First-principles data

PBEsol predicts that the band of the Si-H stretch of SiH bonded to two Si and Sn (one mode per cell) at the reacting site after the step SiH4(g) → SiH3* + H* (at the two atoms of one dimer (bare Si and bare Sn)) on clean, 2×1-reconstructed (001) face of silicon (simulation cell of 2.4 nm²) (remark: the product may have lower forms) has a harm. freq. of 2094 cm-1.
r²SCAN+rVV10 gives the band of the Si-O stretch of OH bonded to Si (mixed with the bend of OH bonded to Si; motion of the slab's own bonds; 3 modes per cell) at the reacting site before the step O-H* + SiMe2(NMe2)2 → O-SiMe2(NMe2)* + HNMe2 on hydroxylated α-cristobalite SiO2(101) (single silanols, 4.9 OH/nm²) (simulation cell of 1.6 nm²) (remark: such values missed their lab check in r2SCAN+rVV10) an intensity-weighted mean harmonic frequency of 906 cm-1 and an ω_harm (D in place of H) of 904 cm-1.
rev-vdW-DF2 gives the band of the N-H stretch of NH bonded to two Si (9 modes per cell) on β-Si3N4(0001) with 6.0 Si-H and 6.0 NH per nm² (1.5 nm² cell) (remark: such values missed their lab check in r2SCAN+rVV10) an intensity-weighted mean harmonic frequency of 3431 cm-1.